Crystal, Symmetry, Case, Method, Remark, Result, experiment
Cd2SeTe(11-20), P3m1, 4.4 Å film, PET-OMat-S (machine-learned potential), -, surface formation energy 0.15 J m-2, -
α-molybdic anhydride, Pnma, "2D form, 2 layers", rev-vdW-DF2, -, ionization potential 8.67 eV, MoO3 (Pnma): ionisation energy 9.5 eV
Co4NiPt2(100), C2/m, 4.2 Å film, MACE-MPA-0 (machine-learned potential), -, surface formation energy 2.14 J m-2, -
titanium orthosilicate(010), Cmmm, 12.6 Å film, HSE03, -, calculated smallest valence-to-conduction band gap at the same k-point 2.305 eV, -
AlHf(11-20), P-6m2, 9.2 Å film, PET-OMat-S (machine-learned potential), -, surface formation energy 1.36 J m-2, -
Al2ScGaN4, Cm, -, DFT (PBEsol), -, transverse sound velocity v_t of the polycrystalline aggregate 5.551 km/s; elastic-constant Debye temperature T_D 869.5 K, -
C40 moly disilicide(0001), -, 10.9 Å film, DFT (PBEsol), -, mean distance to the closest neighbouring atom 2.494 Å; vertical distance between the film's topmost and bottommost nuclei 8.829 Å; shortest interatomic contact 2.438 Å, -
K2Li8NbO10Ta, P1, -, DFT-LDA, -, calculated bandgap energy 4.18 eV, -
GeHf3N8Sn2, Pm, -, r2SCAN meta-GGA, -, electron effective mass 0.34 mₑ, -
fcc elemental ruthenium(110), -, 6.7 Å film, PET-MAD-S 1.6 (machine-learned potential), -, surface formation energy 3.01 J m-2, -
Co2Fe, -, "thin (0001)-oriented layer, about 12 Å thick ({111} on the underlying cubic axes), with Pt for the outermost Co", DFT (PBEsol), -, electron work function 5.17 eV, -
fcc metallic silver(111), -, 4.8 Å film, DFT (PBE), -, density of states N(E) averaged over approximately E_F ± 0.2 eV 0.296 states/eV per atom, -
BInP2(11-20), P3m1, 5.5 Å film, r2SCAN+SOC, -, electron work function 5.05 eV, -
PtSe4Ta, C2/c, -, r2SCAN meta-GGA, doubtful: it includes the strain energy of another functional's geometry, E_form -0.58 eV/atom, -
MgO2Zn, C2/m, "neutral magnesium vacancy (VMg) (site 2 of 2), 32-atom cell, from the pure elements", DFT-LDA, -, formation enthalpy 8.72 eV, -
trigermanium tetranitride, P31c, -, HSEsol, -, calculated width of the largest electronic gap close to E_F 3.772 eV; calculated energy of the lowest unoccupied state relative to the highest occupied state 3.772 eV, -